Simulation summary

Calculations on a (110) slab of Heusler Ru2FeSn (4.3 Å thick film) with r2SCAN (remark: doubtful) yield a work function of 4.57 eV.